ZrSc2N3 (0 0 1) [Immm], half a layer of ZrN termination above ScN by DFT (r2SCAN) -> average surface stress (fxx + fyy)/2 (positive in tension) 1.6 N/m
FeCu4Ge2S7 (1 0 0) [C2], CuS termination above CuS and GeS by DFT (r2SCAN) -> average surface stress (fxx + fyy)/2 (positive in tension) -0.3 N/m
Ba3ZnAl4 [Pmmn], (010) surface, ending in Ba over Al by DFT (r2SCAN) -> average surface stress (fxx + fyy)/2 (positive in tension) 0.7 N/m
MoTi2C2 (0 1 0) [C2/m], MoTi2C2 termination above MoTi2C2 by DFT (r2SCAN) -> average surface stress (fxx + fyy)/2 (positive in tension) 2.0 N/m
Pd3CaO4 (1 1 0) [Pm-3n], half a layer of CaO2 termination above Pd by DFT (r2SCAN) -> average surface stress (fxx + fyy)/2 (positive in tension) 2.0 N/m
cubic strontium molybdate(IV), (2 1 0) face, half a layer of SrO termination above MoO2 by DFT (r2SCAN) -> average surface stress (fxx + fyy)/2 (positive in tension) 1.3 N/m
zinc telluride (10-12) [P6_422], ZnTe termination above ZnTe and ZnTe by r²SCAN+rVV10 -> average surface stress (fxx + fyy)/2 (positive in tension) 0.5 N/m
BeCu2GeSe4 (1 0 1) [I-42m], half a layer of Be termination above Se by DFT (r2SCAN) -> average surface stress (fxx + fyy)/2 (positive in tension) -0.6 N/m
Al2AuTi3 (1 3 1) [Cmmm], Al2AuTi3 termination above Al2AuTi3 by DFT (r2SCAN) -> average surface stress (fxx + fyy)/2 (positive in tension) 1.7 N/m
TaSn2 [Fddd], (001) surface, ending in half a plane of Sn over Sn by DFT (r2SCAN) -> average surface stress (fxx + fyy)/2 (positive in tension) 2.6 N/m
Hf2Ni3Si4 [Cmce], (010) surface, ending in Ni over Si by DFT (r2SCAN) -> average surface stress (fxx + fyy)/2 (positive in tension) 1.6 N/m
wurtzite-stannite SnHgAg2Se4 (0 1 0), 2 Se termination above 2 Ag by r²SCAN+rVV10 -> average surface stress (fxx + fyy)/2 (positive in tension) 0.3 N/m
CrVB3 (0 0 1) [Cmcm], CrVB3 termination above CrVB3 by DFT (r2SCAN) -> average surface stress (fxx + fyy)/2 (positive in tension) 3.5 N/m
CuCs2F6 (1 0 1) [I4/mmm], Cs termination above 3 F by DFT (r2SCAN) -> average surface stress (fxx + fyy)/2 (positive in tension) 0.3 N/m
Ba3Sb4O (0 1 0) [P2_1/c], BaSb termination above 2 Sb by r²SCAN+rVV10 -> average surface stress (fxx + fyy)/2 (positive in tension) 0.1 N/m
arsenic triselenide (1 0 0) [C2/m], Se termination above As by r²SCAN+rVV10 -> average surface stress (fxx + fyy)/2 (positive in tension) 0.1 N/m
molybdenum triboride (01-12) [R-3m], half a layer of B termination above MoB2 by DFT (r2SCAN) -> average surface stress (fxx + fyy)/2 (positive in tension) 1.6 N/m
Na2TiCl4 [Pbam], (010) surface, ending in Cl over Na by r²SCAN+U -> average surface stress (fxx + fyy)/2 (positive in tension) -0.1 N/m
LaFe2AsN [Cmcm], (112) surface, ending in FeAs over Fe by DFT (r2SCAN) -> average surface stress (fxx + fyy)/2 (positive in tension) 1.2 N/m
Pd5Sr4P5 (1 5 2) [Cmcm], 2 P termination above 2 P and PdP by DFT (r2SCAN) -> average surface stress (fxx + fyy)/2 (positive in tension) 0.5 N/m
WFe4Pt [F-43m], (100) surface, ending in half a plane of Pt over 2 Fe by DFT (r2SCAN) -> average surface stress (fxx + fyy)/2 (positive in tension) 1.7 N/m
CuSrSbOSe2 (0 0 1) [P2_1/m], Cu termination above Se by DFT (r2SCAN) -> average surface stress (fxx + fyy)/2 (positive in tension) -0.3 N/m
Fe3Si4 [C2/m], (20-1) surface, ending in Si over Si and Fe by DFT (r2SCAN) -> average surface stress (fxx + fyy)/2 (positive in tension) 1.9 N/m
BaCu4S3 [Cmcm], (150) surface, ending in half a plane of Cu over BaS3 by DFT (r2SCAN) -> average surface stress (fxx + fyy)/2 (positive in tension) -0.1 N/m
HfMnZnS4 (1 0 1) [Imma], half a layer of Mn termination above Zn by DFT (r2SCAN) -> average surface stress (fxx + fyy)/2 (positive in tension) -0.3 N/m
Ca5MgZn2 [I4/mcm], (001) surface, ending in half a plane of Mg over 2 Ca by DFT (r2SCAN) -> average surface stress (fxx + fyy)/2 (positive in tension) 0.2 N/m
rhombohedral beta-copper(I) thiocyanate (11-20), CuSCN termination above CuSCN by DFT (r2SCAN) -> average surface stress (fxx + fyy)/2 (positive in tension) -0.2 N/m
ZnKSb (11-24) [P6_3/mmc], ZnKSb termination above ZnKSb by r²SCAN+rVV10 -> average surface stress (fxx + fyy)/2 (positive in tension) 0.1 N/m
Sc3Co2Ge3 [Cmcm], (010) surface, ending in 2 Sc over 2 Ge by DFT (r2SCAN) -> average surface stress (fxx + fyy)/2 (positive in tension) 1.0 N/m
Nb4B3C2 (0 0 1) [Cmcm], Nb4B3C2 termination above Nb4B3C2 by DFT (r2SCAN) -> average surface stress (fxx + fyy)/2 (positive in tension) 2.1 N/m
RhPt2Sb (0 0 1) [P4/mmm], half a layer of RhSb termination above 2 Pt by DFT (r2SCAN) -> average surface stress (fxx + fyy)/2 (positive in tension) 2.9 N/m
Fe2Sr3O5 (1 1 0) [Cmmm], half a layer of Sr termination above O, Sr and O by r²SCAN+U -> average surface stress (fxx + fyy)/2 (positive in tension) 1.1 N/m